DFT results

| Crystal | Symmetry | Functional | Remark | Calculated energy gap [eV] |
|---|---|---|---|---|
| C₁₅H₁₀Cl₂N₄O₂ | P-1, #2 | HSE06 | - | 3.6 |
| yttrium(III) sulfate (Y₂(SO₄)₃) | R-3c, #167 | GW (G0W0 from r2SCAN) | - | 9.4 |
| Ba₂V(BO₃)₂ | C2/m, #12 | HSE06 | - | 3.7 |
| V₄ZnSnC₂ | P-6m2, #187 | r²SCAN | - | 0.0 |
| Na₂Cd(SO₄)₂·2H₂O | P2₁/c, #14 | r²SCAN | - | 4.9 |
| La₂PtCuGe₂ | P-6m2, #187 | r²SCAN | - | 0.0 |
| Li2MnSnS4 | Pc | HSE06 | - | 3.2 |
| Ta₉O₂₁(PO₄) | I-4, #82 | r²SCAN | - | 3.3 |
| HfFeRuSi | F-43m, #216 | HSE06 | - | 1.6 |
| AgPd₂Se₄ | Fd-3m, #227 | r²SCAN | - | 0.0 |
| RbNp₂S₆ | Immm, #71 | r2SCAN+rVV10 | - | 0.0 |
| CsDyZnSe₃ | Cmcm, #63 | GW (G0W0 from r2SCAN) | 4f levels left out | 3.8 |